[r2SCAN] monoclinic HfO2 (P21/c), Ba on Hf's site next to Sr on Hf's site (remark: the host may rearrange around Ba_Hf–Sr_Hf(0)): metastable acceptor level (0/-) above Ev = 1.03 eV